r2SCAN gives the (010) surface of La2CoAg (P21/m) (11.1 Å film) a theoretical band gap of 0.0 eV.
SOGGA gives a (110)-oriented surface of NaSrAs (No. 216) (7.6-Å-thick slab) a theoretical band gap of 0.7 eV.
AM05 predicts that Ba$_{3}$SrCa$_{4}$Sn$_{4}$ (No. 6) has a theoretical band gap of 0.3 eV.
HSE06 gives BaBi$_{2}$O$_{6}$ (No. 162) a theoretical band gap of 2.8 eV. In the lab, it shows an optical gap of 1.93 eV (diffuse reflectance).
HSE06 gives a (010)-oriented surface of RbInP (No. 12) (4.2-Å-thick slab) a theoretical band gap of 0.9 eV.
N12-SX gives Sc$_{3}$AuO$_{6}$ (No. 2) a theoretical band gap of 3.8 eV.
SCAN+rVV10 gives a (001) surface slab of Pd$_{2}$Te (roughly 12 Å in thickness, outermost Pd sites occupied by Ni) a theoretical band gap of 0.0 eV.
HSE12s predicts that the (110) surface of MoCu5 (P4/mmm) (5.4 Å film) has a theoretical band gap of 0.0 eV.
r2SCAN gives RhNi4 (I4/mmm) a theoretical band gap of 0.0 eV.
DD-PBE0 gives Bi$_{4}$TeSe$_{5}$ (No. 8) a theoretical band gap of 0.5 eV.
HSE06+D3(BJ) predicts that a sheet of TiMoSe4 (C2/m) (2 layers) has a theoretical band gap of 0.0 eV.
v2-sregTM gives VPtGa (I4mm) a theoretical band gap of 0.0 eV.
r2SCAN gives MgCdTe$_{2}$ (No. 8) a theoretical band gap of 2.0 eV.
HSE06 predicts that a (001)-oriented surface of ScSeS (No. 12) (5.0-Å-thick slab) has a theoretical band gap of 2.2 eV.
N12 predicts that the (110) surface of WSb2S (C2/m) (6.3 Å film) has a theoretical band gap of 0.0 eV.
optB88-vdW gives a (100)-oriented surface of RhPtNi$_{2}$ (No. 119) (5.5-Å-thick slab) a theoretical band gap of 0.0 eV.